Simulation summary

| Formula | System | Functional | Remark | Soft-mode frequency ωs in the a direction [cm-1] | Soft-mode wavenumber along b [cm-1] | Frequency of the soft mode polarized along c [cm-1] | Relative contribution of the soft mode to the lattice dielectric constant along a | Soft-mode fraction of the ionic dielectric constant along b | Fraction of the c-axis ionic permittivity due to the soft mode |
|---|---|---|---|---|---|---|---|---|---|
| anatase-type TiO2–SnO2 superlattice with (100) stacking | 1 and 1 cation planes in turn, stress-free, space group Pmma, the ideal anatase cell's axes | r²SCAN+rVV10 | this method missed its lab check | 115 | 42 | 404 | 0.70 | 0.46 | 0.92 |
| Ca-substituted perovskite SrTiO3 (4 Ca on Sr sites per 8 formula units) | one special quasirandom structure, (001) film biaxially strained by +3%, Pm phase, pseudocubic a ≤ b | PBEsol | the same calculation in r2SCAN+rVV10 missed its lab check; the perovskite cell's tilts and polarity may come from its cation order; for one orientation of the dopants; the cell is polar, so this may be a frozen ferroelectric's response; r2SCAN+rVV10 missed a lab check of how strain shifts anatase's soft mode; omits the quantum motion that keeps real SrTiO3 non-polar | 156 | 71 | 106 | 0.14 | 0.30 | 0.12 |